Formula	Space group	Method	Result
Li2AgRuF8	Cmmm	r2SCAN	Bader partial charge averaged over Li sites 0.93 e; Bader partial charge averaged over Ag sites 1.16 e; Bader partial charge averaged over Ru sites 2.31 e; Bader partial charge averaged over F sites -0.67 e
ZrCuAgAl	F-43m, cubic	r2SCAN	shortest Cu–Al bond length 2.78 Å; shortest Zr–Ag bond length 2.78 Å; shortest Zr–Cu bond length 2.78 Å
ZnScInSe3	P21/m, monoclinic	r²SCAN + spin-orbit coupling	VB spin splitting 0.00 meV; linear-in-k valence-band spin-splitting parameter 0.00 eV Å; magnitude of the conduction-band spin splitting 0.00 meV; conduction-band spin-splitting coefficient α 0.00 eV Å
Cr2HfS4	C2/m, monoclinic	r2SCAN	free-carrier plasma frequency 2.69 eV; vF,rms 3.62 ×10⁵ m/s; product of electrical resistivity ρ and carrier mean free path λ 26.9 ×10⁻¹⁶ Ω m²; smallest intraband plasma frequency 1.61 eV; largest principal plasma frequency 3.46 eV; figure of merit ρλ along the optimal transport axis 17.9 ×10⁻¹⁶ Ω m²
Rb2Li2CaBr6	C2/m	r²SCAN+rVV10	shortest Li–Br bond length 2.37 Å; shortest Ca–Br bond length 2.86 Å; shortest Rb–Br bond length 3.40 Å
RhTi2S4	C2/m, monoclinic	r2SCAN	elastic stiffness C11 177 GPa; elastic stiffness C12 69.6 GPa; elastic stiffness C13 70.5 GPa; elastic stiffness C22 200 GPa; elastic stiffness C23 71.9 GPa; elastic stiffness C33 188 GPa
Ca5Ge3	I4/mcm, tetragonal	r2SCAN	enthalpy of formation -0.73 eV atom⁻¹
MnPd9Al2	P4/mmm, tetragonal	r2SCAN	ρλ figure of merit along the worst transport axis 13.1 ×10⁻¹⁶ Ω m²; spin polarization of the current -3 %
YRhO3	C2/c, monoclinic	r2SCAN	electron effective mass mn* (density of states) 8.9 m_0; CB effective density of states at 300 K 6.7e+20 cm⁻³; energy separation between the two lowest conduction bands 0.00 eV; hole effective mass 5.2 m_0; valence-band density-of-states effective mass 8.7 m_0; valence band effective density of states Nv at 300 K 6.5e+20 cm⁻³
Sr2MnMoN4	Pmmn, orthorhombic	r2SCAN	maximum integrated spin magnetization within an atomic sphere 3.62 μ_B
Fr2GeS3	C2/m, monoclinic	HSE06	calculated lowest direct bandgap 3.60 eV; calculated electronic band gap Eg with SOC included 3.48 eV; calculated SOC-corrected minimum direct gap 3.56 eV
Nb4Rh5As5	I-4, tetragonal	r2SCAN	elastic stiffness C11 221 GPa; elastic stiffness C12 125 GPa; elastic stiffness C13 137 GPa; elastic stiffness C33 216 GPa; elastic stiffness C44 70.4 GPa; elastic stiffness C66 55.7 GPa
SrZnPH	P4/nmm, tetragonal	r2SCAN	effective hole mass parallel to the ab plane 0.60 m_0
LaNi3Zn2	P6/mmm, hexagonal	r2SCAN	lanthanum 5d occupation number per atom 2.6; occupied La 5d band centre relative to EF -2.82 eV; lanthanum 4f occupation number per atom 0.2; occupied La 4f band centre relative to EF -1.83 eV; nickel 3d occupation number per atom 9.0; occupied Ni 3d band centre relative to EF -1.78 eV
La4Ru2Zn3	C2/m	r2SCAN	shortest Ru–Zn bond length 2.59 Å; shortest La–Ru bond length 2.61 Å
MoIrZn2	P4mm, tetragonal	r2SCAN	Bader partial charge averaged over Mo sites 0.63 e; Bader partial charge averaged over Ir sites -0.81 e; Bader partial charge averaged over Zn sites 0.09 e